First-principles data

| Crystal | Space group | Functional | Computed band gap Eg [eV] |
|---|---|---|---|
| CdSe2O5 | C2/c | r2SCAN+rVV10 | 3.59 |
| triclinic Ga15Sn8NbO32 | P1 | DFT-HSE06 | 1.83 |